With r²SCAN, we obtain for AgY2Zn5 (space group Cmcm, #63) a NN Zn–Zn separation of 2.47 Å, a dNN(Ag–Zn) of 2.55 Å and a dNN(Y–Zn) of 3.04 Å.

With r²SCAN, we obtain for ThRu3Si2 (space group P6/mmm) a dNN(Ru–Si) of 2.42 Å and a dNN(Th–Si) of 3.25 Å.

Calculations on Na2SrAl4Si4O16 (space group Iba2) with r²SCAN yield a dNN(Si–O) of 1.61 Å, a dNN(Al–O) of 1.72 Å, a dNN(Na–O) of 2.33 Å and a dNN(Sr–O) of 2.67 Å.

With r2SCAN+U, we obtain for Fe4GeO8 (space group C2/m, #12) a dNN(Ge–O) of 1.84 Å and a dNN(Fe–O) of 1.85 Å.

Calculations on Cl2CsO3SeY (space group P21/c, #14) with r2SCAN+rVV10 yield a dNN(Se–O) of 1.67 Å, a dNN(Y–O) of 2.27 Å, a dNN(Y–Cl) of 2.63 Å and a dNN(Cs–O) of 3.16 Å.

Calculations on B19 AuTi martensite with r²SCAN yield a dNN(Ti–Au) of 2.83 Å.

Calculations on Br3MnRb (space group P63cm, #185) with r2SCAN+U+rVV10 yield a dNN(Mn–Br) of 2.67 Å and a dNN(Rb–Br) of 3.51 Å.

With r²SCAN, we obtain for AuCu6Si2 (space group C2/m, #12) a dNN(Cu–Si) of 2.39 Å and a dNN(Au–Si) of 2.52 Å.

Calculations on Ge4NiRh3Y2 (space group P-4m2, #115) with r²SCAN yield a dNN(Rh–Ge) of 2.41 Å, a dNN(Ni–Ge) of 2.44 Å and a dNN(Y–Rh) of 3.15 Å.

With r2SCAN+rVV10, we obtain for GeLa6P2S3 (space group C2/m, #12) a dNN(La–P) of 2.96 Å, a dNN(La–Ge) of 3.00 Å and a dNN(La–S) of 3.00 Å.

With r²SCAN, we obtain for Ni2Pd5 (space group C2/c, #15) a dNN(Ni–Pd) of 2.57 Å.

With r²SCAN, we obtain for FePt3Sb8 (space group P2/m, #10) a dNN(Fe–Sb) of 2.53 Å and a dNN(Pt–Sb) of 2.65 Å.

Calculations on Co3Ni (space group Pm-3m) with r²SCAN yield a NN Co–Co separation of 2.47 Å and a dNN(Co–Ni) of 2.47 Å.

With r2SCAN+rVV10, we obtain for InS8Sn3Tl3 (space group R-3m, #166) a dNN(In–S) of 2.64 Å, a dNN(Sn–S) of 2.65 Å and a dNN(Tl–S) of 3.14 Å.

Calculations on SrLaOsO6 (space group P-31c) with r²SCAN yield a dNN(Os–O) of 1.89 Å, a dNN(La–O) of 2.39 Å and a dNN(Sr–O) of 2.53 Å.

With r²SCAN, we obtain for BaF6Nb (space group P-1, #2) a dNN(Nb–F) of 1.93 Å and a dNN(Ba–F) of 2.78 Å.

Calculations on AuNaS3 (space group C2/c, #15) with r²SCAN yield a NN S–S separation of 2.10 Å, a dNN(Au–S) of 2.29 Å and a dNN(Na–S) of 2.90 Å.

With r²SCAN, we obtain for AuSi2Sr (space group P21/m, #11) a NN Si–Si separation of 2.39 Å, a dNN(Au–Si) of 2.50 Å and a dNN(Sr–Au) of 3.23 Å.

With r²SCAN, we obtain for RhTa3W2 (space group P4/mmm, #123) a dNN(Ta–W) of 2.75 Å and a dNN(Ta–Rh) of 2.79 Å.

With r2SCAN+rVV10, we obtain for Tl3OsBr2Cl6 (space group C2/m) a dNN(Os–Cl) of 2.30 Å, a dNN(Tl–Cl) of 3.11 Å and a dNN(Tl–Br) of 3.15 Å.

Calculations on Cs2Pm2ZrSe6 (space group C2/m) with r2SCAN+rVV10 yield a dNN(Zr–Se) of 2.73 Å, a dNN(Pm–Se) of 2.92 Å and a dNN(Cs–Se) of 3.55 Å.

Calculations on Cl4Cu2RbTl (space group I222, #23) with r2SCAN+rVV10 yield a dNN(Cu–Cl) of 2.12 Å, a dNN(Tl–Cl) of 3.17 Å and a dNN(Rb–Cl) of 3.22 Å.

Calculations on IrSe2Y4 (space group Cmcm, #63) with r2SCAN+rVV10 yield a dNN(Y–Ir) of 2.77 Å and a dNN(Y–Se) of 2.82 Å.

With r²SCAN, we obtain for Fe3Zn (space group Cmmm, #65) a NN Fe–Fe separation of 2.48 Å and a NN Zn–Zn separation of 2.50 Å.

Calculations on NaP2Se6Y (space group P-1, #2) with r2SCAN+rVV10 yield a dNN(P–Se) of 2.16 Å, a dNN(Y–Se) of 2.90 Å and a dNN(Na–Se) of 2.95 Å.

With r²SCAN, we obtain for CoCrSe3Tl (space group P21/m, #11) a dNN(Co–Se) of 2.36 Å, a dNN(Cr–Se) of 2.50 Å and a dNN(Tl–Se) of 3.24 Å.

With r²SCAN, we obtain for Rh2Ta3V3 (space group Pmm2, #25) a NN V–V separation of 2.45 Å, a dNN(Ta–V) of 2.46 Å, a NN Ta–Ta separation of 2.52 Å, a dNN(Ta–Rh) of 2.73 Å and a dNN(V–Rh) of 2.74 Å.

With r²SCAN, we obtain for CuAgAuIn (space group F-43m) a dNN(Ag–Au) of 2.81 Å, a dNN(Cu–Ag) of 2.81 Å and a dNN(Cu–In) of 2.81 Å.

Calculations on C8H7BrClNO (space group P21/c) with r2SCAN+rVV10 yield a dNN(H–N) of 1.02 Å, a dNN(C–H) of 1.08 Å, a dNN(C–O) of 1.23 Å, a NN C–C separation of 1.39 Å, a dNN(C–Cl) of 1.73 Å and a dNN(C–Br) of 1.95 Å.

Calculations on C10H10Br2CdN2S2 (space group Fdd2) with r2SCAN+rVV10 yield a dNN(N–H) of 1.03 Å, a dNN(H–C) of 1.08 Å, a dNN(N–C) of 1.35 Å, a dNN(C–S) of 1.72 Å, a dNN(H–Br) of 2.36 Å and a dNN(Cd–S) of 2.53 Å.

With r²SCAN, we obtain for Al5CaZn7 (space group Imm2, #44) a NN Zn–Zn separation of 2.57 Å, a dNN(Zn–Al) of 2.59 Å, a NN Al–Al separation of 2.66 Å and a dNN(Ca–Zn) of 3.05 Å.

Calculations on Heusler Au2InTh with r²SCAN yield a dNN(Au–In) of 3.09 Å and a dNN(Th–Au) of 3.09 Å.